First-principles data

[hybrid DFT (HSE06)] h-BN (P63/mmc), B on N's site next to N on B's site, at the measured lattice, charge -1, spin 1/2, about C1 symmetry, nucleus: B with 2 N at 1.38 to 1.47 Å and 1 B at 1.60 Å, 1.6 Å from the atom with the most spin (remark: this charge is never the stable one): nuclear quadrupole coupling constant of ¹¹B = 2.71 MHz, asymmetry parameter of the electric-field-gradient (EFG) tensor = 0.79, Voronoi spin population of the atom = 0.256 electrons, local s-channel spin population (PAW-sphere projection) = 0.004 electrons, PAW-sphere p spin population of the atom = 0.116 electrons